DFT results

defect chalcopyrite Ga2CdTe4 was studied in DFT (PBE), where its theoretical min. direct gap equals 1.031 eV.
tetragonal TaBiSr2O6 (I4/m) was studied in DFT (PBEsol), where its theoretical min. direct gap equals 2.558 eV.